DFT results

formula & space group & system & theory & remark & result \\
\hline
the aqueous equilibrium [Al(HO2)(H2O)5]²⁺ ⇌ [Al(HO2)(OH)(H2O)4]⁺ + H⁺ & - & ligand, in any protonation state: peroxide & ωB97M-V/SMD//B3LYP-D4 with no outer waters and a literature proton hydration energy & this method missed its lab check; the method's mean absolute error on like measurements is 4.1 log units & acid dissociation constant (pKa) at 25 °C -0.8; standard molar Gibbs energy of reaction at 25 °C -4.6 kJ/mol \\
amorphous SiO$_{2}$ with 4.1 OH groups/nm² & - & Cl atom (bonded to Ga; one of 3 alike) of intact adsorbed GaCl3, 0.69 nm⁻² coverage & r²SCAN ΔSCF on r²SCAN+rVV10 geometries & its lab check passed, but had no case like this; one small patch, and a learned potential made the glass; the surface is metastable, as it has a lower form & Cl 2p3/2 binding energy (referenced to the vacuum level of the adsorbate-free surface, calibrated to one measured line) 204.68 eV \\
alpha-titanium & P6$_{3}$/mmc, #194 & Be$_{\mathrm{Ti}}$ defect & GGA-PBEsol & this method missed its lab check & relaxation volume -8.1 Å3; slope of the defect formation energy versus biaxial strain in the (001) plane (tensile positive) 64 meV/%; ∂E$_{form}$/∂ε for [100] uniaxial loading with free lateral relaxation, tensile strain positive 18 meV/% \\
bare (100) face of TiN & - & reaction SiMe3(NEt2) → SiMe3* + NEt2* (SiMe3(NEt2) = (diethylamino)trimethylsilane), at a gas pressure of 10 Pa, in a 1.16 nm² simulation cell & transition-state theory on rev-vdW-DF2//r²SCAN+rVV10 & this method missed its lab check on sticking probabilities; with estimated vibrations & log10 of the first-order rate constant for reaction of the adsorbed species, in s⁻¹, at 250 °C -1.0 \\
transition state for the gas-phase ligand-exchange reaction Co(CH$_{2}$CHCH$_{2}$)(CO)$_{3}$ + Zn(C$_{2}$H$_{5}$)$_{2}$ → Co(C$_{2}$H$_{5}$)(CO)$_{3}$ + Zn(CH$_{2}$CHCH$_{2}$)(C$_{2}$H$_{5}$) & - & reaction path with 2S+1 = 1 & ωB97X-D3(BJ) & - & absolute value of the imaginary frequency 58 cm-1; r(Co–Zn) for the extra bond linking the two reactants 2.29 Å; MBO(Co–Zn) for the additional bond between reactants 1 and 2 0.42; q$_{Hirshfeld}$ (first reactant fragment) -0.12 e \\
atomic hydrogen overlayer on the ruthenium (0001) surface & - & 1.02 nm² of surface per periodic cell & rev-vdW-DF2 & - & electron work function at a surface coverage of 1.0 nm⁻² 5.30 eV; average Bader charge per adsorbate at a coverage of 1.0 nm⁻² -0.26 e; electron work function at a surface coverage of 3.9 nm⁻² 5.30 eV; average Bader charge per adsorbate at a coverage of 3.9 nm⁻² -0.26 e; electron work function at a surface coverage of 7.9 nm⁻² 5.29 eV; average Bader charge per adsorbate at a coverage of 7.9 nm⁻² -0.25 e \\
orthorhombic nickel monosilicide & Pnma, #62 & vacancy-mediated Cu diffusion, Ni-substitutional, in a pair with V_Ni, axes chosen so that c > a > b, rich limits at Δμ$_{i}$ = 0 or zero vacancy formation energy, whichever is reached first, without other compounds & optB86b-vdW on r²SCAN geometries & the same calculation in r2SCAN missed its lab check; diffusion in real samples may be far faster & Q with thermal equilibrium vacancies (Ni-rich limit) 4.15 eV; Q with thermal equilibrium vacancies (Si-rich limit) 3.17 eV \\
hydroxylated α-Al2O3(0001), with 15.3 bridging OH per nm², after adsorbing 0.7 HCl per nm² & - & 1.37 nm² cell & HSE06//r²SCAN+rVV10 & - & E$_{vac}$(modified) − E$_{vac}$(unmodified), each relative to the potential deep in the slab 1.11 eV \\
bare, unpassivated ($\bar{1}$11) surface of the monoclinic polymorph of HfO$_{2}$ & - & O atom (bonded to C, and to Hf of the surface; O-C 1.17 Å, O-surface Hf 2.48 Å; one of 2 alike) of intact adsorbed Mo(CO)6, 0.76 nm⁻² coverage & PBEsol ΔSCF on r²SCAN+rVV10 geometries & not checked against measurements & core-level O 1s binding-energy shift (relative to O bonded to C in gaseous hexacarbonylmolybdenum) -1.72 eV \\
amorphous oxide with a metal composition of In:Ga:Zn = 4:2:3 & - & In atom (bonded to 5 O; to 6 O without the defect; 2.70 Å from the defect) at an O vacancy (charge 0; the missing O was bonded to 3 In and 1 Zn; nearest metals Zn at 1.8 Å, In at 2.1 Å, In at 2.6 Å, In at 2.7 Å and Ga at 3.1 Å) & HSE06 on r²SCAN geometries & such values missed their lab check, which had only other elements; a learned potential made the glass & C_Q(¹¹⁵In) -186 MHz \\
surface reaction C5* (ring) → CCCCC* on Mo(321) & - & ring-C5: a ring of bare carbon atoms & rev-vdW-DF2 & not checked against measurements & reaction energy at infinite separation of the adsorbed species -1.94 eV \\
amorphous oxide with a metal composition of In:Ga:Zn = 3:1:2 & - & Zn atom (bonded to 4 O; 2.05 Å from the defect) at an O vacancy (charge 0; the missing O was bonded to 2 In, 1 Ga and 1 Zn; nearest metals Ga at 1.5 Å, In at 1.9 Å, Zn at 2.0 Å, In at 2.6 Å and Ga at 3.0 Å) & LAK on r²SCAN geometries & such values missed their lab check; a learned potential made the glass & ⁶⁷Zn NMR quadrupolar coupling parameter C_Q 28.7 MHz \\